Simulation summary

| crystal | system | method | remark | result |
|---|---|---|---|---|
| pristine (100) surface of TiN | reaction [C6H6N]* + Ru(EtCp)(NC4H4) → EtCp* + [C6H6N]Ru(NC4H4) (Ru(EtCp)(NC4H4) = (ethylcyclopentadienyl)(pyrrolyl)ruthenium) at a full inhibitor layer of aniline (bound by aniline → C6H6N* + ½ H2; 4.5 per nm²), 1.78 nm² cell, gas at 10 Pa | transition-state theory on optB88-vdW//r2SCAN+rVV10 | not checked against measurements; from a constrained structure, not a true saddle; its electronic state is in doubt; the final products' energy is unknown; with estimated vibrations | lg(r_net / s⁻¹) per site, competing pathways excluded, T = 150 °C -71.3; lg(r_net / s⁻¹) per site, competing pathways excluded, T = 250 °C -57.9; lg(r_net / s⁻¹) per site, competing pathways excluded, T = 350 °C -48.7 |
| clean Ru(0001) | tricarbonyl(trimethylenemethane)ruthenium adsorbed on a full inhibitor layer of imidazole (bound by imidazole → C3H3N2* + ½ H2; 4.4 per nm²), less one molecule per cell,, 1.57 nm² cell | rev-vdW-DF2//r2SCAN+rVV10 | not checked against measurements | adsorption energy of the intact molecule, negative when bound -0.64 eV |
| a-HfO2 slab with 6.7 surface OH per nm² | reaction O-H* + HfCl4 → O-HfCl3* + HCl at a full inhibitor layer of p-toluidine (bound by toluidine + OH* → C7H8N* + H2O; 4.2 per nm²), 1.19 nm² cell, gas at 10 Pa | transition-state theory on optB88-vdW//r2SCAN+rVV10 | not checked against measurements; an unconfirmed saddle; one patch of a glass that a learned potential made; other bonds change too; with estimated vibrations | log10 of the forward rate constant from the adsorbed state (s⁻¹) at 250 °C -6.7 |
| a-SiO2 slab with 4.1 surface OH per nm² | reaction O-H* + Ir(MeCp)(chd) → O-Ir(MeCp)(chd·H)* (Ir(MeCp)(chd) = (1,3-cyclohexadiene)(methylcyclopentadienyl)iridium) at a full inhibitor layer of (dimethylamino)trimethylsilane (bound by SiMe3(NMe2) + H* → SiC3H9* + C2H7N; 2.8 per nm²), 1.45 nm² cell | optB88-vdW//r2SCAN+rVV10 | not checked against measurements; from a constrained structure, not a true saddle; one patch of a glass that a learned potential made; the slab has a lower form | E_TS relative to the separated reactants 4.72 eV; transition-state energy relative to the adsorbed state 5.56 eV; change in transition-state energy due to the inhibitor (inhibited − uninhibited, most favorable site on each) 5.01 eV |